{"formula": "gaseous XeF", "case": "name: xenon monofluoride", "xc": "ωB97M-V//ωB97X-D3(BJ)", "remark": "spin-contaminated", "Xe 5p character of the vertically ionized orbital [%]": 88, "F 2p character of the vertically ionized orbital [%]": 11, "RMS radius of the orbital vacated by vertical ionization [Å]": 1.5}